Within r2SCAN+rVV10, HfO2:Y (Pca2₁, 12.5% cation-site substitution, 3.12% of O sites vacant for charge balance) ((001) film, 0% epitaxial strain, one Hf28Y4O62 SQS supercell) (remark: not checked against measurements) is found to have a mean static k value at fixed strain of 21.7, a κ along the surface normal of the film (static, fixed strain) of 24.2, a direction-averaged optical permittivity of 4.58, an ε_aa(0) at fixed strain, a being the long axis of 18.9, a static dielectric constant along b at fixed strain of 21.9 and a static dielectric constant along the polar c axis at fixed strain of 24.2.
polar orthorhombic (Pca21) Hf0.5Zr0.5O2 with Pb on 9.38% of the cation sites and compensating vacancies on 4.69% of the O sites (stress-free, one quasi-random Zr15Hf14Pb3O61 cell) was studied in LDA, where its mean static k value at fixed strain equals 25.3, its ε_aa(0) at fixed strain, a being the long axis equals 22.3, its static dielectric constant along b at fixed strain equals 24.6 and its static dielectric constant along the polar c axis at fixed strain equals 29.0.
Within HSE06, t-phase ZrO2 (P42/nmc) with 18.8% Lu (cation-site basis) and 4.69% compensating O vacancies (O-site basis) (cell and ions relaxed to zero stress, single Zr26Lu6O61 SQS cell) (remark: the same calculation in r2SCAN+rVV10 missed its lab check; the tetragonal cell is distorted, and is tetragonal only on average; nearer to cubic than to tetragonal) is found to have a mean static k value at fixed strain of 30.8, a lowest principal low-frequency permittivity at constant strain, electronic plus ionic of 26.8, an intermediate principal static κ at fixed strain of 31.3 and a largest principal static relative permittivity ε^S of 34.3.
a rutile (110) TiO2/SnO2 SL (2 then 1 cation planes per repeat, cell relaxed to zero stress and then held fixed, P2/m symmetry, axes referred to ideal rutile with a ≤ b, one domain, 0 K) was studied in LDA (remark: the same calculation in r2SCAN+rVV10 missed its lab check; the rutile cell can't hold a distortion that may lower it; undoped rutile TiO2 comes out much too soft), where its orientationally averaged static dielectric constant equals 161, its static dielectric constant along the stacking direction equals 34.2, its ε_a(0) equals 31.5, its zero-frequency dielectric constant for E ∥ b equals 29.7 and its zero-frequency relative permittivity for E ∥ c equals 420.
tungsten-doped tetragonal Hf0.5Zr0.5O2 (P42/nmc), 12.5% of cation sites occupied by W, with compensating vacancies on 6.25% of cation sites (cell and ions relaxed to zero stress, single Zr14Hf12W4O64 SQS cell) was studied in HSE06 (remark: the same calculation in r2SCAN+rVV10 missed its lab check; the tetragonal cell is distorted, and is tetragonal only on average), where its mean static k value at fixed strain equals 28.5, its lowest principal low-frequency permittivity at constant strain, electronic plus ionic equals 25.1, its intermediate principal static κ at fixed strain equals 27.1 and its largest principal static relative permittivity ε^S equals 33.3.
a SrTiO3–BaTiO3 perovskite superlattice with (001) orientation (3 and 1 cation planes in turn, stress-free, space group Cm, pseudocubic axes a ≤ b, single domain at 0 K and fixed strain) was studied in r2SCAN+rVV10 with PBEsol's Born charges and ε∞ (remark: this method missed its lab check; functionals disagree over twofold along one direction; the cell is polar, so this may be a frozen ferroelectric's response; its symmetry isn't settled; omits the quantum motion that keeps real SrTiO3 non-polar), where its orientationally averaged static dielectric constant equals 198, its static dielectric constant along the stacking direction equals 145, its ε_a(0) equals 225, its zero-frequency dielectric constant for E ∥ b equals 225 and its zero-frequency relative permittivity for E ∥ c equals 145.
Within PBEsol, ZrO2 in the tetragonal P42/nmc phase with 3.12% gallium and 3.12% tantalum substitution on the cation sublattice (cell and ions relaxed to zero stress, single Zr30GaTaO64 SQS cell) (remark: the same calculation in r2SCAN+rVV10 missed its lab check; linear only in small fields) is found to have a mean static k value at fixed strain of 56.8, a lowest principal low-frequency permittivity at constant strain, electronic plus ionic of 19.9, an intermediate principal static κ at fixed strain of 72.4 and a largest principal static relative permittivity ε^S of 78.2.
Within r2SCAN+rVV10, the P21/c monoclinic phase of Hf0.5Zr0.5O2 with Mg dopants at 6.25% of cation sites and charge-neutralizing O vacancies at 3.12% of sites (polar-phase (001) in-plane lattice, ε_∥ = -2%, this phase in its lowest-energy epitaxial orientation, single quasirandom Hf15Zr15Mg2O62 supercell) (remark: not checked against measurements) is found to have a mean static k value at fixed strain of 17.2, a clamped static out-of-plane κ for the long axis along the film normal and the 2-fold axis in the film plane of 15.4, a direction-averaged optical permittivity of 4.61, a lowest principal low-frequency permittivity at constant strain, electronic plus ionic of 15.3, an intermediate principal static κ at fixed strain of 18.0 and a largest principal static relative permittivity ε^S of 18.4.
Within r2SCAN+rVV10, Y,Ta-codoped polar orthorhombic ZrO2 (Pca2₁) with 6.25% Y and 6.25% Ta on the cation sites ((001) film, +2% epitaxial strain, one Zr28Y2Ta2O64 SQS supercell) (remark: not checked against measurements) is found to have a mean static k value at fixed strain of 28.2, a κ along the surface normal of the film (static, fixed strain) of 29.7, a direction-averaged optical permittivity of 5.03, an ε_aa(0) at fixed strain, a being the long axis of 22.6, a static dielectric constant along b at fixed strain of 32.5 and a static dielectric constant along the polar c axis at fixed strain of 29.7.
the P21/c monoclinic phase of Hf0.5Zr0.5O2 with Be dopants at 3.12% of cation sites and charge-neutralizing O vacancies at 1.56% of sites (cell and ions relaxed to zero stress, single Zr16Hf15BeO63 SQS cell) was studied in HSE06, where its mean static k value at fixed strain equals 17.8, its lowest principal low-frequency permittivity at constant strain, electronic plus ionic equals 15.1, its intermediate principal static κ at fixed strain equals 18.6 and its largest principal static relative permittivity ε^S equals 19.7.
polar orthorhombic (Pca21) ZrO2 with Al on 6.25% of the cation sites and Ta on 6.25% of the cation sites (stress-free, one quasi-random Zr28Al2Ta2O64 cell) was studied in r2SCAN, where its mean static k value at fixed strain equals 27.4, its ε_aa(0) at fixed strain, a being the long axis equals 21.1, its static dielectric constant along b at fixed strain equals 29.8 and its static dielectric constant along the polar c axis at fixed strain equals 31.3.
the P21/c monoclinic phase of Hf0.5Zr0.5O2 with Gd dopants at 6.25% of cation sites and charge-neutralizing O vacancies at 1.56% of sites (polar-phase (001) in-plane lattice, ε_∥ = +2%, this phase in its lowest-energy epitaxial orientation, single quasirandom Hf15Zr15Gd2O63 supercell) was studied in r2SCAN (remark: not checked against measurements), where its mean static k value at fixed strain equals 18.7, its clamped static ε_⊥ with the long axis and the twofold axis in-plane equals 20.9, its direction-averaged optical permittivity equals 4.62, its lowest principal low-frequency permittivity at constant strain, electronic plus ionic equals 16.1, its intermediate principal static κ at fixed strain equals 19.0 and its largest principal static relative permittivity ε^S equals 20.9.
Within HSE06, Hf0.5Zr0.5O2:Cd (Pca2₁, 9.38% cation-site substitution, 4.69% of O sites vacant for charge balance) (cell and ions relaxed to zero stress, single Zr15Hf14Cd3O61 SQS cell) (remark: the polar phase is strongly distorted; a more distorted form of the stress-free polar phase is lower; linear only in small fields) is found to have a mean static k value at fixed strain of 30.1, an ε_aa(0) at fixed strain, a being the long axis of 22.8, a static dielectric constant along b at fixed strain of 28.0 and a static dielectric constant along the polar c axis at fixed strain of 39.4.
Within r2SCAN+rVV10, Hf0.5Zr0.5O2:Y (Pca2₁, 18.8% cation-site substitution, 4.69% of O sites vacant for charge balance) (cell and ions relaxed to zero stress, single Hf13Zr13Y6O61 SQS cell) (remark: the polar phase is strongly distorted; a more distorted form of the stress-free polar phase is lower) is found to have a mean static k value at fixed strain of 25.5, an ε_aa(0) at fixed strain, a being the long axis of 20.8, a static dielectric constant along b at fixed strain of 23.9 and a static dielectric constant along the polar c axis at fixed strain of 31.8.
polar orthorhombic ZrO2 (space group 29) with a cation-site Ge fraction of 6.25% ((111) film, +2% epitaxial strain, one Zr30Ge2O64 SQS supercell) was studied in r2SCAN+rVV10 (remark: not checked against measurements; the polar phase is strongly distorted), where its mean static k value at fixed strain equals 30.7, its κ along the surface normal of the film (static, fixed strain) equals 32.1, its direction-averaged optical permittivity equals 4.97, its ε_aa(0) at fixed strain, a being the long axis equals 20.5, its static dielectric constant along b at fixed strain equals 33.3 and its static dielectric constant along the polar c axis at fixed strain equals 38.5.
Ruddlesden-Popper Ca2TiO4 ((001) film at +2% biaxial strain, space group P42/ncm, the ideal Ruddlesden-Popper cell's axes a ≤ b, single domain at 0 K and fixed strain) was studied in LDA (remark: the same calculation in r2SCAN+rVV10 missed its lab check), where its orientationally averaged static dielectric constant equals 66.9, its static out-of-plane permittivity equals 17.4, its ε_a(0) equals 91.7, its zero-frequency dielectric constant for E ∥ b equals 91.7 and its zero-frequency relative permittivity for E ∥ c equals 17.4.